When the reaction [CH3O3S]* + HfCl4 → Cl* + [CH3O3S]HfCl3* at a full inhibitor layer of methanesulfonic acid (bound by MeSO3H → CH3SO3* + ½ H2; 6.1 per nm²), less one molecule per cell, on clean W(110) surface (1.48 nm² cell) is calculated with optB88-vdW//r2SCAN+rVV10 (remark: not checked against measurements; an unconfirmed saddle), the transition-state level, with the zero of energy at the separated reactants is -0.59 eV and the Ea from the adsorbed state is 0.70 eV.
When the reaction [C4H7O]* + Ru(EtCp)2 → EtCp* + [C4H7O]Ru(EtCp)* (Ru(EtCp)2 = bis(ethylcyclopentadienyl)ruthenium) at a full inhibitor layer of butanal (bound by butanal → C4H7O* + ½ H2; 5.6 per nm²), less one molecule per cell, on TiN (100), bare (1.78 nm² cell) is calculated with optB88-vdW//r2SCAN+rVV10 (remark: not checked against measurements; from a constrained structure, not a true saddle), the transition-state level, with the zero of energy at the separated reactants is 3.54 eV and the Ea from the adsorbed state is 4.38 eV.
We ran ωB97M-V//r2SCAN+rVV10 on the reaction [C2H3O2]* + HfCp(NMe2)3 → NMe2* + [C2H3O2]Hf(C5H5)(NMe2)2 (HfCp(NMe2)3 = (cyclopentadienyl)tris(dimethylamido)hafnium) at a full inhibitor layer of acetic acid (bound by AcOH + NH2* → C2H3O2* + NH3; 4.3 per nm²) on a-Si3N4 slab terminated by NH2 (4.3 nm⁻²) and NH (4.3 nm⁻²) (1.16 nm² cell) (remark: not checked against measurements; a higher saddle may lie on the way; its edge-sharing tetrahedra may be unusually reactive; one patch of a glass that a learned potential made; the slab has a lower form) and found that its transition-state level, with the zero of energy at the separated reactants is 2.06 eV and its Ea from the adsorbed state is 3.06 eV.
When the reaction [C2H3O2]* + Mo(NtBu)2(NMe2)2 → NMe2* + [C2H3O2]Mo(NtBu)2(NMe2) (Mo(NtBu)2(NMe2)2 = bis(tert-butylimido)bis(dimethylamido)molybdenum) at a full inhibitor layer of acetic acid (bound by AcOH + OH* → C2H3O2* + H2O; 3.4 per nm²) on amorphous SiO2 with 4.1 OH per nm² (1.45 nm² cell) is calculated with rev-vdW-DF2//r2SCAN+rVV10 (remark: not checked against measurements; from a constrained structure, not a true saddle; one patch of a glass that a learned potential made; the slab has a lower form), the transition-state level, with the zero of energy at the separated reactants is 0.58 eV and the Ea from the adsorbed state is 1.35 eV.
When the reaction Si-CH3 + NH3 → Si-NH2 + CH4 of one molecule with one Si-CH3 bond in methyl-terminated OSG (SiCOH) with Me/Si = 1.0 (Si22C22O33H66 cell) (mean over 2 typical bonds) is calculated with PBE0-D3(BJ) on r2SCAN+rVV10 geometries (remark: barely checked against measurements; the glass is a bond-switching model; probably about 0.2 eV too low, to judge by coupled cluster on molecules; the molecule may have easier ways to react), the transition state energy ETS (referenced to the free gas and pristine glass) is 2.37 eV.
We ran optB88-vdW//r2SCAN+rVV10 on the reaction [C5H8N]* + Ru(EtCp)2 → EtCp* + [C5H8N]Ru(EtCp)* (Ru(EtCp)2 = bis(ethylcyclopentadienyl)ruthenium) at a full inhibitor layer of pentanenitrile (bound by BuCN → C5H8N* + ½ H2; 2.5 per nm²) on clean Ru(0001) surface (1.57 nm² cell) (remark: not checked against measurements; from a constrained structure, not a true saddle) and found that its transition-state level, with the zero of energy at the separated reactants is 3.10 eV and its Ea from the adsorbed state is 4.16 eV.
We ran r2SCAN+rVV10 on the reaction [C4H10O3P]* + Mo(cht)(CO)3 → [C4H10O3P]Mo(cht)(CO)2* + CO (Mo(cht)(CO)3 = tricarbonyl(cycloheptatriene)molybdenum) at a full inhibitor layer of butylphosphonic acid (bound by BuPO3H2 + OH* → PC4H10O3* + H2O; 5.4 per nm²), less one molecule per cell, on amorphous Al2O3 with 7.2 OH per nm² (1.11 nm² cell) (remark: not checked against measurements; an unconfirmed saddle; one patch of a glass that a learned potential made; the reference layer relaxed to a lower form; the slab has a lower form) and found that its transition-state level, with the zero of energy at the separated reactants is 1.43 eV and its Ea from the adsorbed state is 2.18 eV.
We ran optB88-vdW//r2SCAN+rVV10 on the reaction Mo(NtBu)2(NMe2)2 → Mo(NtBu)(NMe2)2* + NtBu* (Mo(NtBu)2(NMe2)2 = bis(tert-butylimido)bis(dimethylamido)molybdenum) at a full inhibitor layer of butylphosphonic acid (bound by BuPO3H2 → PC4H10O3* + ½ H2; 5.9 per nm²), less one molecule per cell, on clean Mo(110) surface (1.54 nm² cell) (remark: not checked against measurements; a structure isn't fully relaxed; a surface atom is drawn up, over an unknown barrier; from a constrained structure, not a true saddle; its electronic state is in doubt; the reference layer relaxed to a lower form) and found that its transition-state level, with the zero of energy at the separated reactants is 6.40 eV, its Ea from the adsorbed state is 7.31 eV and its ETS(inhibited) − ETS(uninhibited), each at its best site is 10.62 eV.
When the reaction O-H* + HfCp(OMe)3 → O-Hf(C5H5)(OMe)2* + MeOH (HfCp(OMe)3 = (cyclopentadienyl)trimethoxohafnium) at a full inhibitor layer of bis(dimethylamino)dimethylsilane (bound by SiMe2(NMe2)2 + H* → SiC4H12N* + C2H7N; 1.7 per nm²), less one molecule per cell, on amorphous HfO2 with 6.7 OH/nm² (1.19 nm² cell) is calculated with r2SCAN+rVV10 (remark: not checked against measurements; one patch of a glass that a learned potential made), the transition-state level, with the zero of energy at the separated reactants is -1.58 eV, the Ea from the adsorbed state is 0.46 eV, the ETS(inhibited) − ETS(uninhibited), each at its best site is 0.42 eV, the E(adsorbed products) − E(separated reactants) is -1.60 eV and the reaction energy from the separated reactants to the separated products is -1.50 eV.
When the reaction Si-N + HF → Si-F + H-N of one molecule with one Si-N bond in Si44N62H26 supercell representing amorphous SiN:H with 20 at% H (at one 1.76 Å bond picked as typical, with the attacked Si bonded to 4 N, and the leaving N to 1 H and 2 Si at angles of 103° and 121° to the bond) is calculated with r2SCAN on r2SCAN+rVV10 geometries (remark: barely checked against measurements; the glass is a bond-switching model; probably about 0.2 eV too low, to judge by coupled cluster on molecules; the attacked bond doesn't fully break), the transition state energy ETS (referenced to the free gas and pristine glass) is 0.81 eV and the ΔE‡ relative to the molecule's lowest minimum beside the bond is 0.80 eV.
We ran rev-vdW-DF2 on r2SCAN+rVV10 geometries on the reaction Si-CH3 + HF → Si-F + CH4 of one molecule with one Si-CH3 bond in hydrogenated amorphous SiCN with 39 atomic percent hydrogen (simulated as Si36N22C28H54) (at one 1.87 Å bond picked as typical, with the attacked Si bonded to 1 H and 3 C, and the leaving C to 3 H and 1 Si at angles of 105°, 113° and 114° to the bond) (remark: barely checked against measurements; the glass is a bond-switching model; probably about 0.2 eV too low, to judge by coupled cluster on molecules) and found that its transition state energy ETS (referenced to the free gas and pristine glass) is 1.40 eV and its ΔE‡ relative to the molecule's lowest minimum beside the bond is 1.95 eV.
We ran r2SCAN+rVV10 on the reaction Ru(dmbd)(CO)3 → Ru(dmbd)(CO)2* + CO* (Ru(dmbd)(CO)3 = tricarbonyl(2,3-dimethylbutadiene)ruthenium) at a full inhibitor layer of pyridine (bound by pyridine → C5H4N* + ½ H2; 4.7 per nm²) on clean Cu(111) surface (1.48 nm² cell) (remark: not checked against measurements; from a constrained structure, not a true saddle) and found that its transition-state level, with the zero of energy at the separated reactants is 2.96 eV and its Ea from the adsorbed state is 3.48 eV.